DFT results

crystal & symmetry & method & D_calc [g/cc] & energy relative to competing phases [meV atom⁻¹] & atomisation energy per atom [eV per atom] \\
\hline
Ga2MoO5 & Pnnm & DFT (r2SCAN) & 5.18 & 100 & 5.18 \\